DFT results

The neutral copper vacancy (V_Cu) in Cu₄PdPt₄ [I4/mmm, #139] (27-atom cell, from the pure elements) was studied in MACE-MPA-0 (machine-learned potential), where its ΔEf equals 1.3 eV.
Within r2SCAN, neutral antisite copper on the palladium sublattice (Cu_Pd) (site 3 of 3) in Ga₆CuPd₅ [C2/m, #12] (36-atom cell, from the pure elements) is found to have a ΔEf of 1.1 eV.
Within r2SCAN+SOC, neutral interstitial magnesium (Mgᵢ) in Ga₄Au₃La₂Mg [P4̄m2, #115] (30-atom cell, from the pure elements) (remark: doubtful: it includes the strain energy of another functional's geometry) is found to have a ΔEf of 2.0 eV.
Within r2SCAN, neutral antisite nickel on the iron sublattice (Ni_Fe) in NiPdFe [I4mm, #107] (27-atom cell, from the pure elements) is found to have a ΔEf of -0.1 eV.
The neutral phosphorus vacancy (V_P) (site 5 of 7) in Al₂Ga₆NP₇ [Pm, #6] (32-atom cell, from the pure elements) was studied in r2SCAN, where its ΔEf equals 3.5 eV.
Neutral antisite tellurium on the zinc sublattice (Te_Zn) (next to 2 Se and 2 Te) in Zn₄SSeTe₂ [Pmm2, #25] (32-atom cell, from the pure elements) was studied in LDA (remark: doubtful: it includes the strain energy of another functional's geometry), where its ΔEf equals 2.7 eV.
Within BLYP, the neutral tellurium vacancy (V_Te) (next to 5 Pb and 1 Sn) in SnPb₃Te₄ [Cmmm, #65] (32-atom cell, from the pure elements) (remark: doubtful: it includes the strain energy of another functional's geometry) is found to have a ΔEf of 1.7 eV.
Neutral antisite indium on the arsenic sublattice (In_As) (site 1 of 5) in Al₂In₄As₅Sb [P3m1, #156] (36-atom cell, from the pure elements) was studied in rMS-RPBEl (remark: doubtful: it includes the strain energy of another functional's geometry), where its ΔEf equals 2.6 eV.
Within PBEsol, the neutral gallium vacancy (V_Ga) in Sn₃GaPt₂Ca₂ [Cm, #8] (32-atom cell, from the pure elements) is found to have a ΔEf of 1.2 eV.
A neutral boron interstitial (Bᵢ) in SnRhSr [P4/nmm, #129] (24-atom cell, from the pure elements) was studied in MACE-MPA-0 (machine-learned potential), where its ΔEf equals 0.5 eV.
Within PET-OMat-S (machine-learned potential), neutral antisite lanthanum on the gold sublattice (La_Au) in ZnAuYLa [F4̄3m, #216] (32-atom cell, from the pure elements) is found to have a ΔEf of 2.5 eV.
Within rVV10, the neutral sulfur vacancy (V_S) (site 3 of 3) in GaS [C2/m, #12] (36-atom cell, S-rich) is found to have a ΔEf of 2.7 eV.
The neutral palladium vacancy (V_Pd) (site 1 of 5) in Pd₁₂Sc₃Sb [P4/mmm, #123] (32-atom cell, from the pure elements) was studied in r2SCAN, where its ΔEf equals 1.9 eV.
Neutral antisite titanium on the niobium sublattice (Ti_Nb) (next to 4 Nb, 2 Ta and 2 Ti) in Nb₃TaTi [P1̄, #2] (30-atom cell, from the pure elements) was studied in HSE06 (remark: doubtful: it includes the strain energy of another functional's geometry), where its ΔEf equals 0.3 eV.
Neutral interstitial selenium (Seᵢ) in Y₈C₃Se₄O [R3̄m, #166] (32-atom cell, from the pure elements) was studied in PBEsol, where its ΔEf equals 0.8 eV.
Neutral antisite phosphorus on the indium sublattice (P_In) (next to 3 As and 1 P) in Ga₂In₄PAs₅ [C2, #5] (36-atom cell, from the pure elements) was studied in HSE06 (remark: doubtful: it includes the strain energy of another functional's geometry), where its ΔEf equals 2.7 eV.
Neutral antisite iridium on the zirconium sublattice (Ir_Zr) in Ir₄ZrMg₃ [Im3̄m, #229] (32-atom cell, from the pure elements) was studied in PBEsol (remark: doubtful), where its ΔEf equals 3.5 eV.
A neutral Zn-on-Ru antisite in Zr3RuZn2 [P-3m1] (36-atom cell, from the pure elements) was studied in PET-OMAD-S (machine-learned potential), where its ΔEf equals 0.4 eV.
Within r2SCAN, neutral antisite indium on the palladium sublattice (In_Pd) in InCuPd₂Sc₄ [R3̄m, #166] (32-atom cell, from the pure elements) is found to have a ΔEf of 0.9 eV.
The neutral fluorine vacancy (Vac_F) (site 1 of 9) in monoclinic VLi₃F₆ (60-atom cell, from the pure elements) was studied in r2SCAN, where its ΔEf equals 5.4 eV.
Within PET-MAD-S 1.6 (machine-learned potential), the neutral gold vacancy (V_Au) (site 2 of 3) in AlAu₅Pd₆ [Immm, #71] (24-atom cell, from the pure elements) (remark: doubtful: it relaxed to a cell whose proportions differ from the given one's by over 8%) is found to have a ΔEf of 1.5 eV.
Within PET-OMat-S+D3(BJ) (machine-learned potential), a neutral Sn-on-Hf antisite (site 1 of 4) in Hf4SnSe9Te [Cm] (30-atom cell, from the pure elements) is found to have a ΔEf of 3.2 eV.
Within r2SCAN+rVV10, the neutral molybdenum vacancy (V_Mo) (site 3 of 3) in Mo₃TaS₇Te [P3m1, #156] (36-atom cell, from the pure elements) is found to have a ΔEf of 6.8 eV.
Neutral antisite cesium on the silver sublattice (Cs_Ag) in AgLuCs₂Cl₆ [Fm3̄m, #225] (40-atom cell, from the pure elements) was studied in r2SCAN+D3(BJ), where its ΔEf equals -1.7 eV.